Calculated properties

Crystal & System & Theory & Remark & Total electron-impact ionization cross section at 8 eV [Å²] & Total electron-impact ionization cross section at 10 eV [Å²] & Total electron-impact ionization cross section at 12 eV [Å²] & Total electron-impact ionization cross section at 15 eV [Å²] & Total electron-impact ionization cross section at 20 eV [Å²] & Total electron-impact ionization cross section at 30 eV [Å²] \\
\hline
gaseous Ir(Me-amd)(cod) & name: (1,5-cyclooctadiene)(N,N'-dimethylacetamidinato)iridium & binary-encounter-Bethe (BEB) theory on G0W0 levels//ωB97X-D3(BJ) & not checked against measurements & 0.583 & 2.62 & 5.32 & 10.8 & 21.2 & 35.4 \\
gaseous SnEt2 & name: diethyltin & binary-encounter-Bethe (BEB) theory on G0W0 levels//ωB97X-D3(BJ) & not checked against measurements & 0.0408 & 0.853 & 1.81 & 3.92 & 8.11 & 13.5 \\
gaseous Al(MeCp)Me & name: methyl(methylcyclopentadienyl)aluminium & binary-encounter-Bethe (BEB) theory on G0W0 levels//ωB97X-D3(BJ) & not checked against measurements & 0.483 & 1.32 & 2.59 & 5.04 & 9.93 & 16.6 \\